Within r²SCAN, an O atom (bonded to 1 In and 2 Ga; 2.96 Å from the defect) at interstitial H (charge +1; as a hydroxyl; nearest metals Zn at 2.4 Å, Zn at 2.6 Å, Ga at 2.6 Å, In at 2.8 Å and Ga at 2.8 Å) in amorphous mixed oxide of indium, gallium and zinc in the atomic proportions 1:1:2 (remark: not checked against measurements; a learned potential made the glass; without the cell's charged background, about 0.2 eV higher per unit of positive charge; with the core hole its sign may differ) is found to have an initial-state O 1s core-level shift (CLS) from the mean O binding energy in the defect-free film of 0.56 eV and an initial-state O 1s core-level binding energy shift relative to the same atom in the defect-free structure of 0.10 eV. Within r²SCAN on r²SCAN+rVV10 geometries, the reaction Ga-O + HF → Ga-F + H-O of one molecule with one Ga-O bond in amorphous Ga2O3 (at one 1.78 Å bond picked for a low product, with the attacked Ga bonded to 4 O, and the leaving O to 2 Ga at an angle of 140° to the bond) (remark: the same calculation in r2SCAN+rVV10 missed its lab check on reaction energies; a learned potential made the glass; other bonds change too; the search is unsure in glasses with a metal; the molecule falls apart with no barrier; the attacked bond doesn't fully break) is found to have an energy of the product minus that of the free molecule plus the empty glass of -1.67 eV. An O atom (bonded to 4 Zn; 3.35 Å from the defect) at an O vacancy with one H 2.1 Å away (charge -1; as H on metal; the missing O was bonded to 1 Ga and 2 Zn; the metals nearest to the vacant site are Ga at 1.4 Å, Zn at 1.7 Å, Zn at 1.7 Å, Zn at 2.9 Å and Ga at 3.2 Å) in amorphous Ga-Zn-O with Ga:Zn = 1:5 was studied in r²SCAN (remark: such values missed their lab check; a learned potential made the glass; metals trap two of the electrons, and in HSE06 such forms are almost never as stable as charge +1), where its C_Q (e²qQ/h) of ¹⁷O equals -2.69 MHz and its η (EFG) equals 0.49. aqueous Si-N scission with the H3PO4/H3O⁺ pair as the etchant (Si(CH3)(NH2)2-NHSiH3 cluster for SiCN) (3 further explicit waters, etchant at 1 mol/L, its parts already together, associative path) was studied in r²SCAN-D4/SMD//B3LYP-D4 (remark: this method missed its lab check), where its G(product complex) − G(separated reactants) at 25 °C equals -86.7 kJ mol⁻¹. Within G0W0@ωB97X-D3(BJ)//ωB97X-D3(BJ), gaseous TiCl(OMe)2 (name: chlorodimethoxotitanium) (remark: not checked against measurements) is found to have a BE of occupied level 7 (levels counted from the highest, degeneracies grouped) of 12.2 eV, a BE of occupied level 8 (levels counted from the highest, degeneracies grouped) of 15.6 eV, a BE of occupied level 9 (levels counted from the highest, degeneracies grouped) of 15.8 eV, a BE of occupied level 10 (levels counted from the highest, degeneracies grouped) of 15.8 eV, a BE of occupied level 11 (levels counted from the highest, degeneracies grouped) of 16.0 eV and a BE of occupied level 12 (levels counted from the highest, degeneracies grouped) of 22.3 eV. Within PBEsol on r²SCAN+rVV10 geometries, perovskite BaTiO3 with 1 Ti replaced by Ce in a supercell of 8 formula units (stress-free, space group R3m, pseudocubic axes a ≤ b ≤ c) (remark: not checked against measurements) is found to have a mean Born effective charge Z*aa of Ce of 6.23 e, an average Born dynamical charge of Ce along b of 6.23 e, an avg. Ce Born effective charge (BEC, cc component) of 6.23 e, a mean Born effective charge Z*aa of O of -2.85 e, an average Born dynamical charge of O along b of -2.85 e and an avg. O Born effective charge (BEC, cc component) of -2.85 e. the reaction ZrHI3* + H* → ZrI3* + H2* on Al-terminated D023-ZrAl3(110) was studied in harmonic transition-state theory on RPBE//rev-vdW-DF2 (remark: the saddle is only one stage's, and another may be higher; a lower path, on which other bonds change too, may exist; DFT didn't follow the whole path), where its log10 k_fwd (s⁻¹ per site, unit coverages) at 200 °C equals 3.9, its log10 k_fwd (s⁻¹ per site, unit coverages) at 300 °C equals 5.8, its log10 k_fwd (s⁻¹ per site, unit coverages) at 400 °C equals 7.2 and its log₁₀(k_−1/s⁻¹), reverse step, per site with θ = 1 for each reacting adsorbate, T = 300 °C equals 8.6. A surface Si atom (bonded to 3 N, and to N of the adsorbate; 0.2 Å below the adsorbate-free surface's top heavy atom; one of 3 alike) beside reacted Ti(NMe2)4 (split into C6H18N3Ti (on N and Si) and C2H6N (on Si)) on clean β-Si3N4(0001) surface (coverage 0.67 per nm²) was studied in r²SCAN+rVV10 (remark: the surface is metastable, as it has a lower form; other products may be lower), where its smallest bond length d(Si–N) equals 1.72 angstrom, its longest Si–N bond length equals 1.80 angstrom and its surface–adsorbate Si–N bond length equals 1.76 angstrom. (Bi, Ta) co-doped rutile TiO2 with 1 Bi and 1 Ta on Ti sites in 16 formula units (lowest arrangement found, stress-free, space group C2, the ideal rutile cell's axes a ≤ b) was studied in LDA (remark: not checked against measurements; the rutile cell can't hold a distortion that may lower it; functionals disagree on how polar it is; the cell is polar, so this may be a frozen ferroelectric's response; undoped rutile TiO2 comes out much too soft; includes local shifts around the defects), where its ionic polarisation using formal charges equals 3.7 μC/cm2. Within harmonic transition-state theory on optB88-vdW//rev-vdW-DF2, the reaction Si2H6* → 2 SiH3* on Si-terminated PtSi(011) (axes b < a < c) precovered with 5.1 F per nm² (1.58 nm² cell) (remark: the same calculation in rev-vdW-DF2 missed its lab check on clean surfaces' barriers; only an estimate, as no saddle converged) is found to have a log₁₀(k_−1/s⁻¹), reverse step, per site with θ = 1 for each reacting adsorbate, T = 300 °C of -7.1 and a common logarithm of the reaction probability per surface collision from the gas phase at 300 °C, layer blocking not included of -17.0. Within r²SCAN+rVV10, a gain peak (mostly the antisymmetric deformation of CH3 bonded to C) in the infrared difference spectrum (after less before, reacting groups only, field normal to the surface, 20 cm-1 line width) of the step Si-H* + Mo(NtBu)2(NMe2)2 → Si-Mo(NtBu)2(NMe2)* + HNMe2 on Si(100)-(2×1), with one H on each dimer atom (1.2 nm² cell) (remark: the product may have lower forms) is found to have a ν̃_harm of 1480 1/cm. Within r²SCAN, Rh on Ga's site in zinc-blende GaP (F-43m) is found to have a closest rhodium–phosphorus distance, charge state +2 of 2.29 angstrom, an off-centre displacement of the Rh atom at charge +2 of 0.08 angstrom, a closest rhodium–phosphorus distance, charge state +1 of 2.29 angstrom, an off-centre displacement of the Rh atom at charge +1 of 0.03 angstrom, a closest rhodium–phosphorus distance, charge state 0 of 2.27 angstrom and an off-centre displacement of the Rh atom at charge 0 of 0.21 angstrom. A substitutional Zn impurity at the C site (Zn_{C}) in 3C-SiC (charge +1, 3 unpaired electrons) was studied in PBEsol (partly with r²SCAN force constants) + T-matrix (remark: not checked against measurements; the defect's scattering is probably a little low; a charged defect's resonance can depend on the cell's size; leaves out scattering by the defect's spin or reorientation; from a small supercell, whose images affect the defect strongly), where its lowest phonon scattering resonance frequency (sharp or broad) from phase-shift analysis equals 3.8 THz. Within HSE, a substitutional Cr impurity at the Ge site (Cr_{Ge}) in argutite (GeO2) (charge -1, spin 3/2, about D2h symmetry, nucleus: O with 3 Ge at 1.86 to 1.92 Å, 3.46 Å from the atom with the most spin, mean of 4 alike) is found to have a ¹⁷O HFC principal value Aii (lowest in magnitude) of -0.68 MHz, an oxygen-17 hyperfine interaction tensor eigenvalue with the middle absolute value of -0.79 MHz, a largest-magnitude principal value of the ¹⁷O hyperfine tensor of -1.51 MHz and a core contribution to the ¹⁷O Fermi contact term of 0.06 MHz. Within r²SCAN+rVV10, adsorbed Re cluster of size n = 2 on Cu(100) (lowest flat-lying form) is found to have a shortest intracluster Re–Re distance of 2.21 angstrom, a distance to the nearest surface Cu atom of 2.50 angstrom, a cluster net charge from Bader analysis of 0.10 e, a net Hirshfeld spin moment of the cluster of 0.0 Bohr magnetons and an adhesion energy from a single-point free-cluster reference at the supported geometry (positive if bound) of 6.78 eV. An F atom (bonded to Mo; F-Mo 1.86 Å; one of 2 alike) of intact adsorbed MoF6 on bare Al(111) (coverage 0.91 per nm²) was studied in RPBE ΔSCF on r²SCAN+rVV10 geometries (remark: its lab check passed, but had no case like this; at best metastable, as a reacted form is lower; a charge-transfer final state, so the main line may lie higher), where its F 1s BE (vs. EF, one-point calibration to experiment) equals 683.69 eV. Within RPBE//rev-vdW-DF2, cyclo[CH(SiI2)CHCHCHCH] adsorbed on Si-terminated HfSi(210) (axes b < c < a) (remark: the same calculation in rev-vdW-DF2 missed its lab check) is found to have a formation energy ΔEf with respect to gaseous HI, SiH4, CH4 and H2 of 4.24 eV. an intermediate on the gas-phase potential energy surface for IrCl(CO)3 + Si2Cl6 → Ir(SiCl3)(CO)3 + SiCl4 (singlet, whose only reacting bonds are the old Ir-Cl and the new Ir-Si) was studied in PBE0-D3(BJ)//ωB97X-D3(BJ) (remark: not checked against measurements), where its ΔH(298 K) relative to separated reactants equals -109.6 kJ mol⁻¹. Within DD-PBE0 on HSE06 geometries, a N–Li defect pair (N_{O}–Li_{i}) in monoclinic HfO2 (charge +1, spin 1/2, on the O site with 3 Hf at a mean 2.08 Å, about C1 symmetry, nucleus: N with 1 Li at 2.11 Å and 3 Hf at 2.14 to 2.22 Å, part of the defect and with the most spin) (remark: this charge is never the stable one) is found to have a ¹⁴N isotropic hyperfine coupling constant of 18.1 MHz, a dipolar hyperfine coupling T of ¹⁴N (A∥ = A_iso + 2T) of 36.6 MHz, a ¹⁴N nuclear quadrupole coupling constant of 6.30 MHz and a spin density integrated over the atom's Voronoi cell of 0.838 electrons. CHCNH adsorbed on the Al/Cu-terminated (001) surface of η2-CuAl, indexed with b < c < a was studied in r²SCAN+rVV10//rev-vdW-DF2 (remark: the same calculation in rev-vdW-DF2 missed its lab check), where its formation energy w.r.t. CH4(g) + NH3(g) + H2(g) equals 3.15 eV. Within r²SCAN, an O atom (bonded to 3 Ga; 1.93 Å from the defect) at an O vacancy (charge 0; the missing O was bonded to 2 In and 2 Ga; nearest metals Ga at 1.0 Å, Ga at 2.2 Å, In at 2.2 Å, In at 2.8 Å and Ga at 3.2 Å) in amorphous In-Ga oxide (In:Ga = 1:5) (remark: not checked against measurements; a learned potential made the glass; with the core hole its sign may differ) is found to have an initial-state O 1s core-level shift (CLS) from the mean O binding energy in the defect-free film of 0.75 eV and an initial-state O 1s core-level binding energy shift relative to the same atom in the defect-free structure of 0.70 eV. An O atom (bonded to 3 In and 1 Zn at 2.04 to 2.17 Å) (the lower in coupling of 2 such) in amorphous In-Zn-O with In:Zn = 2:1 (defect-free, quenched sample 5) was studied in r²SCAN with semicore states (remark: such values missed their lab check; a learned potential made the glass; the sign means little, as η is near 1), where its C_Q (e²qQ/h) of ¹⁷O equals 0.90 MHz. A S interstitial defect (S_{i}) in tetragonal CuAl2 (I4/mcm, No. 140) (θ phase structure, 96-site supercell) was studied in r²SCAN (remark: the lone S has another site of nearly the same energy), where its minimum S-Al distance equals 2.27 angstrom, its number of nearest neighbors of the S atom equals 4, its relaxation volume equals 24.3 Å³, its minimum principal value of the elastic dipole tensor Pij equals 16.1 eV, its second principal value P2 of the elastic dipole tensor equals 16.1 eV and its greatest principal value of the double-force tensor equals 19.9 eV. An O atom (bonded to 2 Al at 1.93 to 1.98 Å, 1 Zn at 1.98 Å and 1 In at 2.18 Å; 3.0 Å from the defect's centre; 0.5 Å into the amorphous In3GaZn2O8 from the interface) at an In vacancy with added H (charge -2; 2.3 Å into the amorphous In3GaZn2O8 from the interface) in a stack of amorphous Al2O3/amorphous In3GaZn2O8 heterostructure was studied in r²SCAN ΔSCF on HSE06 geometries (remark: atoms' shifts narrowly missed their lab check; one small model of the interface; includes a wider rearrangement of the stack; atoms move off their sites), where its ΔBE (O 1s, same atom, with defect minus without) equals -0.18 eV.